Simulation summary

Task: estimate the hybrid DFT (HSE06) result for the complex formed by a W substitutional on Hf and a S substitutional on O in m-HfO2 (charge +1, spin 1/2, on the O site with 4 Hf at a mean 2.20 Å, about C1 symmetry, nucleus: Hf with 6 O at 2.00 to 2.36 Å and 1 S at 2.48 Å, 3.77 Å from the atom with the most spin) (remark: hardly checked against measurements for such a metal; the isotropic part lacks core polarization).
Answer: hafnium-177 hyperfine interaction tensor eigenvalue closest to zero 15.9 MHz, ¹⁷⁷Hf principal hyperfine coupling constant (middle by magnitude) 16.0 MHz and principal component of A(¹⁷⁷Hf) with the largest absolute value 18.9 MHz